DFT results

Within HSE06+BSE, GaLuO3 in Cmcm is found to have a refractive index at 589 nm including excitonic effects of 2.096.